[ωB97M-V//ωB97X-D3(BJ)] gaseous Ru(PF3)5, name: pentakis(trifluorophosphine)ruthenium: proportion of P 3p character in the extra electron's orbital in the optimised anion structure = 29 %, proportion of Ru 4d character in the extra electron's orbital in the optimised anion structure = 27 %, proportion of P 3s character in the extra electron's orbital in the optimised anion structure = 20 %, proportion of F 2p character in the extra electron's orbital in the optimised anion structure = 13 %, contribution from outside the free atoms' occupied shells to the extra electron's orbital in the optimised anion = 8 %, √⟨r²⟩ of the excess-electron orbital at the anion's equilibrium structure = 2.1 Å